A two-dimensional (2D) nanosheet of Mn2AsPS6 was studied in BLYP (remark: doubtful), where its electron affinity (EA) equals 4.45 eV.